Calculations on Ta5W2CN6 in P3m1, No. 156 with MACE-MPA-0 (machine-learned potential) yield a shear modulus (VRH average) of 128.1 GPa, an aggregate Young's modulus Y (VRH) of 342.9 GPa, an elastic tensor component C11 of 551.2 GPa, an elastic tensor component C12 of 256.1 GPa, an elastic tensor component C13 of 230.9 GPa and an elastic tensor component C33 of 646.2 GPa.

With PBEsol, we obtain for a Hg_Ga center in Heusler FeCo2Ga (1 out of 8) an energy of substitution of 2.26 eV.